OH/NH-terminated β-Si3N4(0001) (6.0 OH/nm², 6.0 NH/nm²), etch step (*N)2(*NH)Si(OH) + HCl(g) → (*N)2(*NH)SiCl + H2O(g) (HCl replacing OH), 1.50 nm² slab model by rev-vdW-DF2//r2SCAN+rVV10 (remark: r2SCAN+rVV10 missed its lab check on barriers; a lower path may exist; the surface is metastable, as it has a lower form) -> activation energy from the adsorbed state 1.75 eV, ETS (relative to separated reactants) 1.42 eV, reverse barrier height measured from the adsorbed product state 1.54 eV
adsorbate-free Rh (111) facet, C atom (in C2H5Zn; bonded to 3 H and C) of the adsorbed product of the step ZnEt2 → ZnEt* + Et*, surface concentration Γ = 1.01 nm⁻² by r2SCAN ΔSCF on r2SCAN+rVV10 geometries (remark: its lab check passed, but had no case like this; the product may have lower forms) -> binding energy of the C 1s photoemission line (zero at the Fermi level, calibrated using one measured line) 283.98 eV
one Au atom on a substrate-free 1H-TaS2 single layer with an isolated S vacancy in the upper atomic plane of S, at the saddle point for penetration through the sheet by rev-vdW-DF2 -> h above the central plane of the sheet -0.24 angstrom, QB(Au) -0.56 e, Hirshfeld moment on Au 0.00 Bohr magnetons, total magnetisation 0 Bohr magnetons, closest Au–S distance 2.50 angstrom, closest Au–Ta distance 2.51 angstrom
the gas-phase reaction Ga(NEtMe)3 + NH3 → Ga(NH2)(NEtMe)2 + HNEtMe by ωB97M(2)//PBE0-D3(BJ) (remark: not checked against measurements) -> enthalpy change of the reaction at 298 K -4.3 kJ mol⁻¹
the reaction Al(CH3)2(Cp)* → Al(CH3)2* + (Cp)* on Al-terminated RuAl(100) by optB88-vdW//rev-vdW-DF2 (remark: this method puts whole depositions too far uphill) -> ΔEr (each adsorbed species calculated separately) 0.16 eV
isolated system of one neutral chlorine atom and one neutral rubidium atom, head-on approach along the lowest potential curve found, at the stated c.m. energy by scalar-relativistic r2SCAN (remark: not checked against measurements) -> distance of closest approach r0 at E = 1 eV 1.942 angstrom, distance of closest approach r0 at E = 3 eV 1.857 angstrom, distance of closest approach r0 at E = 10 eV 1.663 angstrom, distance of closest approach r0 at E = 30 eV 1.381 angstrom, distance of closest approach r0 at E = 100 eV 1.063 angstrom, distance of closest approach r0 at E = 300 eV 0.788 angstrom
the gas-phase reaction NbEt5 + H2O → NbEt4(OH) + C2H6 by CCSD(T)//PBE0-D3(BJ) (remark: not checked against measurements) -> enthalpy change of the reaction at 298 K -154.2 kJ mol⁻¹
amorphous InGaZnO4 of low density (5.24 g/cm³), Zn atom (bonded to 4 O; to 5 O without the defect; 3.47 Å from the defect) at an O vacancy (charge +2; the missing O was bonded to 2 Ga and 2 Zn; nearest metals Zn at 1.8 Å, Zn at 2.5 Å, Ga at 2.5 Å, Ga at 2.6 Å and Zn at 3.5 Å) by r2SCAN meta-GGA (remark: such values missed their lab check; a learned potential made the glass; includes a lasting rearrangement of the glass) -> ⁶⁷Zn quadrupole coupling constant (C_Q) 10.6 MHz, electric field gradient asymmetry parameter 0.16